DFT results

According to HSE06 ΔSCF on r²SCAN+rVV10 geometries, an F atom (bonded to C; F-C 1.37 Å) of intact adsorbed hexafluorobutadiene on clean monoclinic HfO2(-111) slab (coverage 0.76 × 10¹⁴ cm⁻²) (remark: its lab check passed, but had no case like this; at best metastable, as a reacted form is lower) has a F 1s BE (vs. E_vac of the adsorbate-free surface, one-point calibration to experiment) of 691.39 eV.